Simulation summary

Q: What does r2SCAN+rVV10 give for CdCsTe$_3$Tm (No. 63)?
A: The mean Bader charge (Cs) is 0.78 e, the mean Bader charge (Tm) is 1.82 e, the mean Bader charge (Cd) is 0.48 e and the mean Bader charge (Te) is -1.03 e.

Task: estimate the r2SCAN result for Ge$_3$V$_5$ (No. 193).
Answer: mean Bader charge (V) 0.82 e and mean Bader charge (Ge) -1.37 e

Q: What does r2SCAN+rVV10 give for AgCl$_6$SeTl (No. 149)?
A: The mean Bader charge (Tl) is 0.80 e, the mean Bader charge (Ag) is 0.65 e, the mean Bader charge (Se) is 1.27 e and the mean Bader charge (Cl) is -0.45 e.

Task: estimate the r2SCAN+rVV10 result for BiCs$_3$Te$_6$Y$_2$ (No. 12).
Answer: mean Bader charge (Cs) 0.75 e, mean Bader charge (Y) 1.89 e, mean Bader charge (Bi) 0.92 e and mean Bader charge (Te) -1.16 e